When the oxidation of the Ge–H bond in the germanium cluster model GeH(GeH3)2-H by HO2⁻ in water (concerted oxidation with 4 additional explicit waters, etchant concentration 1 mol L⁻¹) is calculated with PBE0-D3(BJ)/SMD//B3LYP-D4 (remark: this method missed its lab check; the change with temperature is unreliable; B3LYP-D4 and ωB97M-V disagree, so the saddle may be misplaced; ωB97M-V's barriers for Ge and SiGe are far above those from measured etch rates), the log10 of the Eyring rate constant per bond (s⁻¹) at 80 °C and 1 M etchant is -3.9.